Simulation summary

We ran MACE-MPA-0 (machine-learned potential) on Ba$_{2}$Bi$_{2}$S$_{5}$ in C2/m and found that its V/N is 31 Å³ per atom.